Simulation summary

When a (100)-oriented Ni<sub>3</sub>Cu<sub>4</sub> surface (space group C2/m) (thickness t = 5.4 Å) is calculated with r2SCAN+rVV10, the surface energy σ is 2.5 J/m2.

When a (100)-oriented BaAg<sub>2</sub>Sn<sub>2</sub> surface (space group I4/mmm) (thickness t = 9.6 Å) is calculated with r2SCAN, the surface energy σ is 0.7 J/m2.

We ran r2SCAN on a (10-10)-oriented Mg<sub>3</sub>Ir<sub>2</sub>PdIn<sub>3</sub> surface (space group P-62m) (thickness t = 19.9 Å) and found that its surface energy σ is 1.3 J/m2.

When the (010) surface of CaZn2AlSi (space group Imm2) (12.3 Å film) is calculated with r2SCAN+D3(BJ) (remark: doubtful: it includes the strain energy of another functional's geometry), the surface energy σ is 1.3 J/m2.